* a-ZrO2-Al2O3-Ta2O5 (24.8 mol% Al2O3 and 21.2 mol% Ta2O5, balance ZrO2): DFT-r2SCAN (remark: a learned potential made the glass) total dielectric constant (electronic + ionic) 16.7
* a-Si0.63Sr0.21Y0.09Al0.07OxNy (N/(N+O) = 0.17): DFT-r2SCAN (remark: a learned potential made the glass) total dielectric constant (electronic + ionic) 8.24
* amorphous Ti50Si34Ta16 oxide: DFT-r2SCAN (remark: a learned potential made the glass) total dielectric constant (electronic + ionic) 13.8
* amorphous Ge35As20Se45: DFT-r2SCAN (remark: a learned potential made the glass) total dielectric constant (electronic + ionic) 15.7
* a-Zr0.56Hf0.17Si0.17Y0.1OxNy (N/(N+O) = 0.15): DFT-r2SCAN (remark: a learned potential made the glass) total dielectric constant (electronic + ionic) 19.4
* a-Al2O3-ZrO2-B2O3 (37.4 mol% ZrO2 and 15.4 mol% B2O3, balance Al2O3): DFT-r2SCAN (remark: a learned potential made the glass) total dielectric constant (electronic + ionic) 11.8
* a-Si0.84Na0.16O1.76: DFT-r2SCAN (remark: a learned potential made the glass) total dielectric constant (electronic + ionic) 4.32
* a-Ge35Se19Te46: DFT-r2SCAN (remark: a learned potential made the glass) total dielectric constant (electronic + ionic) 19.9
* a-Hf0.58Ge0.3Si0.12O2: DFT-r2SCAN (remark: a learned potential made the glass) total dielectric constant (electronic + ionic) 12.2
* amorphous In66Al22Zn12 oxide: DFT-r2SCAN (remark: a learned potential made the glass) total dielectric constant (electronic + ionic) 14.6
* a-As43Ge22Se26Te9: DFT-r2SCAN (remark: a learned potential made the glass) total dielectric constant (electronic + ionic) 13.9
* a-SnO2-ZnO-Ga2O3-Al2O3 (22.6 mol% ZnO, 7.9 mol% Ga2O3 and 5.1 mol% Al2O3, balance SnO2): DFT-r2SCAN (remark: a learned potential made the glass) total dielectric constant (electronic + ionic) 13.4